Simulation summary

formula & space group & system & experiment & functional & remark & result \\
\hline
HfPtSSe3 & Cm & sheet, 4 layers & - & PBEsol & doubtful: the gap is so narrow that the bands may be inverted & conduction-band effective mass 0.44 mₑ \\
CoCu & C2/m & - & - & PBEsol & - & calculated energy gap 0.00 eV \\
rhombohedral ZrTaC2 & R-3m & Ti_{Ta} center, 1 out of 7 & - & PBE & - & lattice parameter a 3.232 Å; lattice parameter c 15.91 Å; mean distance between the dopant and its 6 nearest neighbours 2.243 Å; ΔV_atom/V_atom -0.444 % \\
tetragonal ordered Mg0.5Zn0.5O & P-4m2 & V_{Mg}^{0} center, 32 atoms per supercell & - & PBEsol & - & total magnetization of the cell 2 μB; maximum local spin moment 0.268 μB \\
epsilon-GaTe & - & nanosheet, 2 layers thick & GaTe (C2/m): ionisation energy 4.95 eV & HSE06@PBE & doubtful & IP 5.11 eV \\
orthorhombic MoNi3 & Pmmn & (100)-oriented surface, 4.2 Å thick film & - & r2SCAN & - & D(E) averaged from about 0.2 eV below to about 0.2 eV above E_F 0.826 states/eV per atom \\
monoclinic SnGe2N4 & P2_1/m & Al_{Ge} center (site 2 of 2), 1 out of 8 & - & mBJ & - & total magnetization of the cell 1 μB; maximum local spin moment 0.557 μB \\
rhombohedral K4ZnP2 & R-3m & (11-20)-oriented surface, 14.2 Å thick film & - & PW91 & - & calculated energy gap 0.46 eV \\
trigonal ordered HfS0.5Se1.5 & P3m1 & Se_{S}^{0} center, biaxially strained by -2% in the (0001) plane, supercell of 24 atoms, pure-element chemical potentials & - & MS2 & doubtful: it includes the strain energy of another functional's geometry & formation energy 0.54 eV \\
monoclinic ordered Cd0.4Zn0.6O & Cm & - & - & MACE-MPA-0 (machine-learned potential) & - & average volume per atom 14.0 Å^3/atom \\
hexagonal VMo3N4 & P6_3/mmc & - & - & MACE-MPA-0 (machine-learned potential) & - & K_0 378 GPa \\
hexagonal ZrMoS4 & P-6m2 & Bi_{Mo} center, 1 out of 4 & - & rev-vdW-DF2 & - & lattice parameter a 3.473 Å; lattice parameter c 12.10 Å; mean distance between the dopant and its 6 nearest neighbours 2.712 Å; ΔV_atom/V_atom 5.896 % \\
tetragonal YOI & P4/nmm & - & - & LDA & - & average volume per atom 22.3 Å^3/atom \\
ferroelectric LiNbO3 & - & - & band gap 4.2 eV (trigonal, single crystal) & HSE06@PBE & - & calculated largest E_g near the Fermi energy 5.484 eV; calculated ε(lowest unoccupied) − ε(highest occupied) 5.484 eV \\
orthorhombic WRuIr2O8 & Cmmm & V_{O}^{0} center (next to 1 Ir, 1 Ru and 1 W), 24 atoms per supercell & - & LDA & - & D(E) averaged from about 0.4 eV below to about 0.4 eV above E_F 0.354 states/eV per atom \\
2H epsilon-GaSe & - & nanosheet, 3 layers thick & GaSe (phase not stated): electron affinity 3.35 eV & HSE06@PBE & - & EA 3.71 eV \\
In6Ga2Se6TeS & - & sheet & - & revTPSS & doubtful: it includes the strain energy of another functional's geometry & ΔH_f -0.47 eV/atom \\
monoclinic Au2P3 & C2/m & Se_{P} center (3-fold site), 1 out of 18 & - & PET-OMat-S (machine-learned potential) & - & substitution energy E_sub 0.86 eV \\
monoclinic Bi3SbSeTe5 & Cm & (010)-oriented surface, 8.6 Å thick film & - & PET-OMAD-S (machine-learned potential) & - & surface energy γ 0.38 J m-2 \\
orthorhombic Mg14ZnGa & Amm2 & Ag_{Mg} center (site 7 of 7), 1 out of 28 & - & PBE+D3 & - & D(E) averaged from about 0.4 eV below to about 0.4 eV above E_F 0.338 states/eV per atom \\
ordered CoI1.5Cl0.5 & - & nanosheet & - & PBE & doubtful & electron work function 5.46 eV \\
4H-SiC & P63mc & (10-10) surface, 8.0 Å film, hydrogen-capped & - & HSEsol & - & EA 1.94 eV \\
monoclinic ordered Sn0.5Si0.5O2 & P2_1 & - & - & rigid-ion Morse (force field) & doubtful: it relaxed to a cell whose proportions differ from the given one's by over 8% & K_0 23 GPa \\
cubic NdN & Fm-3m & - & saturation moment per atom 1.55 μB (NaCl type, 0 K) & r2SCAN & - & magnetization M 1.50 μB/atom \\
Ga2AlP3 & P3m1 & (11-20) surface, 7.7 Å film & - & PBE+D3 & doubtful: it includes the strain energy of another functional's geometry & surface energy γ 1.02 J m-2 \\
GeSe & - & Sb_{Se} center in a sheet, -1% in-plane biaxial strain, 1 in 16 substituted & - & PBE+D3(BJ) & doubtful & IP 4.77 eV \\
monoclinic ordered Ge0.5Si0.5O2 & Cc & (010)-oriented surface, 8.9 Å thick film & - & HSE06@PBE & - & IP 8.24 eV \\
VSnS3Se & P21/m & sheet, 2 layers & - & PBE+D3(BJ) & - & D(E) averaged from about 0.2 eV below to about 0.2 eV above E_F 0.483 states/eV per atom; spin polarization around the Fermi energy 54.04 %; maximum local spin moment 0.797 μB \\
monoclinic AlCl3 & C2/m & nanosheet, layer number N = 1 & - & vdW-DF-cx & - & EA 2.42 eV \\
Hf3Zr2SnO2 & C2 & - & - & PBE & - & D(E) averaged from about 0.4 eV below to about 0.4 eV above E_F 0.594 states/eV per atom \\
trigonal Cu3Sn2Bi & P-3m1 & - & - & PBEsol & - & K_0 81 GPa \\
NbMoSe4 & Pmma & sheet, 2 layers & - & PBE+rVV10L & - & D(E) averaged from about 0.2 eV below to about 0.2 eV above E_F 0.673 states/eV per atom \\